Calculated properties

We ran HISS on Sn_In point defect close to the interface of amorphous HfO2 on amorphous In2O3 (3.0 Å into the amorphous In2O3 from interface 1) (remark: one site in one model; a metastable level in HSE06; the glass itself may hold the carrier; includes a wider rearrangement of the stack; involves a charge at which the stack's own anions bond to each other; the same calculation in HSE06 missed its lab check) and found that its transition level above valence band of amorphous In2O3 (+3/+2) is 2.56 eV.